We ran DFT-LDA on LaMn₂Ge₂N in Cmmm (+2% biaxial strain parallel to (001)) and found that its magnetic moment is 0.00 μB/atom. We ran HSE06 hybrid DFT on Rb2NaP in P63/mmc and found that its lowest optical phonon at the zone centre (negative if imaginary) is 50.73 cm⁻¹.